Computed values

## H-decorated S_C near the interface of SiO<sub>2</sub> on 4H-SiC(11-20), 2.2 Å into the 4H-SiC from interface 1
DFT-r2SCAN results
remark: one site in one model; this method missed its lab check
d(C-H), q = +1: 1.082 Å
harmonic C-H stretch wavenumber, charge state +1: 3131 cm-1
C-H stretching-mode wavenumber including anharmonicity, charge state +1: 3008 cm-1
C-D stretch frequency in the harmonic approximation, charge state +1: 2299 cm-1
anharmonic ν(C-D), q = +1: 2232 cm-1